YAl2N3 [Pmmm]
functional: LDA
remark: doubtful: it includes the strain energy of another functional's geometry
enthalpy of formation: -1.45 eV per atom

Ga5P2As2Sb [R3m]
functional: PET-MAD-S 1.6+D3(BJ) (machine-learned potential)
bulk modulus: 67 GPa

Ir4In5Ga3 [P-43m], neutral H interstitial, 48-atom cell
functional: r2SCAN
greatest distance moved by any host atom: 0.147 angstrom

TiGeSi [F222], (1 1 0)-oriented surface, film thickness 4.2 Å
functional: PBE
remark: doubtful: it includes the strain energy of another functional's geometry
surface formation energy: 1.74 J/m²